{"compound": "Cr2ZnC (11-20) surface", "space_group": "R-3m, no. 166", "system": "slab thickness = 8.4 Å", "method": "r²SCAN", "work function φ [eV]": 4.06}